Q: What does r²SCAN give for In$_{3}$Al$_{2}$GaN$_{6}$ [C2/m]?
A: The average volume per atom is 10.6 Å^3/atom.